Calculated properties

Calculations on Rb3Cu4F12 (Im-3m) with PBEsol yield an E_form of -1.93 eV/atom.

With r2SCAN, we obtain for Mg5P3I (Pmma) an E_form of -0.78 eV/atom.

Experiment gives Fe2O3 (R-3c) a formation enthalpy of -824.2 kJ/mol, or -1.708 eV/atom. With r²SCAN+U+rVV10, we obtain for Fe2O3 (C2/m) an E_form of -1.66 eV/atom.

Calculations on ZrCO4 (P-1) with r²SCAN+rVV10 yield an E_form of -2.55 eV/atom.

Calculations on Ag3RhHfO5 (Cc) with r2SCAN yield an E_form of -1.43 eV/atom.

Calculations on Sc5MgSi (Cmcm) with r2SCAN yield an E_form of -0.26 eV/atom.

With r2SCAN, we obtain for Mn2Fe5GaN8 (I-4m2) an E_form of -0.24 eV/atom.

Calculations on CoRhSbAs3 (P-1) (no spin) with r²SCAN+rVV10 yield an E_form of -0.40 eV/atom.

With r2SCAN, we obtain for Cu5C2S (P1) an E_form of -0.02 eV/atom.

Calculations on MgSnO3 (C2/m) (NM calculation) with r2SCAN yield an E_form of -2.24 eV/atom.

With r2SCAN, we obtain for Ho2Ir6B (Fm-3m) an E_form of -0.78 eV/atom.

Calculations on BiSc2F3 (P4/nmm) with r²SCAN+rVV10 yield an E_form of -2.85 eV/atom.

Calculations on SrFe2O3(OH)2·9H2O (P-1) with r²SCAN+rVV10 yield an E_form of -1.26 eV/atom.

Calculations on Cu3GeSi2O9 (P-1) with r²SCAN+U yield an E_form of -1.92 eV/atom.

With r²SCAN+rVV10, we obtain for LaAl3Te6 (C2/c) an E_form of -0.86 eV/atom.

Calculations on YSi2N3 (Pnna) with r2SCAN yield an E_form of -1.38 eV/atom.

With r2SCAN, we obtain for Zn3PtO5 (P-1) an E_form of -1.17 eV/atom.

Calculations on FeCoSi (Pnma) with r2SCAN yield an E_form of -0.20 eV/atom.

With r²SCAN+rVV10, we obtain for Bi4Se5 (P2_1/m) an E_form of -0.40 eV/atom.

With r2SCAN, we obtain for Ba3RhAs3 (F-43m) an E_form of -0.98 eV/atom.

With r2SCAN, we obtain for TiGaSn (P1) an E_form of -0.26 eV/atom.

Calculations on La5RuSn3 (P63/mcm) with r2SCAN yield an E_form of -0.72 eV/atom.

Calculations on Nb8C (P2_1) with r2SCAN yield an E_form of -0.17 eV/atom.

Calculations on GaNbO2 (P2_1/m) with r2SCAN yield an E_form of -2.04 eV/atom.

With r²SCAN+rVV10, we obtain for Al(NO3)2F (P-1) an E_form of -1.24 eV/atom.

Calculations on Ca3LaAs3 (P213) with r2SCAN yield an E_form of -1.51 eV/atom.

With r2SCAN, we obtain for Ni9N (P321) an E_form of 0.05 eV/atom.

With r²SCAN+rVV10, we obtain for Cu2PF (P-1) an E_form of -0.83 eV/atom.

Calculations on Fe4GeSi3 (R3) with r2SCAN yield an E_form of -0.16 eV/atom.

With r²SCAN+rVV10, we obtain for GeSb2O7 (C222_1) an E_form of -1.59 eV/atom.

With r2SCAN, we obtain for SrMg4 (P4/nmm) (NM calculation) an E_form of -0.03 eV/atom.

Calculations on Nb5B3 (Cmcm) with r2SCAN yield an E_form of -0.63 eV/atom.